First-principles data

Compound & Method & Result \\
\hline
the gas-phase oxidative addition IrCp + HCl → IrHCpCl & ωB97X-D3(BJ) & Hirshfeld partial charge on the Ir atom of the first reactant 0.05 e; length of the chlorine–hydrogen bond that reacts in the second reactant 1.28 Å; MBO of the reacting Cl–H bond in reactant 2 0.99; Hirshfeld charge of the chlorine atom in the second reactant -0.13 e \\
gas-phase oxidative addition IrCp(CO) + Cl2 → IrCpCl2(CO) & ωB97X-D3(BJ) & Hirshfeld partial charge on the Ir atom of the first reactant 0.03 e; length of the Cl-Cl bond of the second reactant that undergoes reaction 1.98 Å; Mayer bond order (MBO) of the second reactant's reacting Cl–Cl bond 1.10; Hirshfeld partial charge on Cl at the reaction site of the second reactant 0 e \\